Crystal & Space group & System & Functional & Remark & Result \\
\hline
c-diindium trioxide & - & Ti–vacancy defect pair (Ti_In–Vac_In), charge -1, spin 1/2, on the In site with 6 O at a mean 2.18 Å and the In site with 6 O at a mean 2.19 Å, about C1 symmetry, nucleus: In with 6 O at 2.10 to 2.27 Å, 2.27 Å from the atom with the most spin & r²SCAN on HSE06 geometries & this charge is never the stable one & e²Qq/h of ¹¹⁵In -97.8 MHz; atomic spin population (Voronoi partitioning) -0.006 electrons \\
indium gallium zinc oxide (InGaZnO4) & P2/m & Mg–Zn defect pair (Mg_Zn–Zn_Ga), Ga and Zn ordered in rows, charge 0, spin 1/2, about C1 symmetry, nucleus: In with 6 O at 2.16 to 2.21 Å, 4.61 Å from the atom with the most spin & HSE06 & - & e²Qq/h of ¹¹⁵In 144 MHz; nuclear quadrupole coupling asymmetry η 0.68; atomic spin population (Voronoi partitioning) 0.000 electrons \\